Computed values

## Ir2Pd3 in R-3m, (10-11) surface, 4.7 Å film
GGA-PBEsol results
work function: 5.28 eV